Ga7S10 in R32 | DFT-r2SCAN | electron Frohlich coupling: 1.71 | electron polaron binding: 59 meV | electron polaron mass: 1.6 m_e | hole Frohlich coupling: 4.55 | hole polaron binding: 166 meV | mean longitudinal polar phonon: 34 meV
SrBON in P21/c, at 600 K | DFT-r2SCAN | median free path (heat carriers): 8.9 nm | median speed (heat carriers): 2.7 km/s | median lifetime (heat carriers): 3.2 ps
RbBS₂ in R-3c, holes | r2SCAN+SOC | Seebeck coefficient at 600 K (doping 1e+18 per cm³): 667 μV/K | Seebeck coefficient at 600 K (doping 1e+19 per cm³): 468 μV/K | Seebeck coefficient at 600 K (doping 1e+20 per cm³): 274 μV/K | Seebeck coefficient at 600 K (doping 1e+21 per cm³): 100 μV/K
chalcopyrite BeSiAs2 in I-42d | DFT-r2SCAN (remark: signs depend on the cell's orientation) | Pockels coefficient (r63): -0.85 pm/V | Pockels coefficient (r41): -0.79 pm/V